{"compound": "Zr4Ru5In", "space_group": "P4/mmm", "method": "r2SCAN", "reflectance at a wavelength of 450 nm [%]": 52, "reflectance at a wavelength of 550 nm [%]": 49, "reflectance at a wavelength of 633 nm [%]": 49, "reflectance at a wavelength of 650 nm [%]": 50}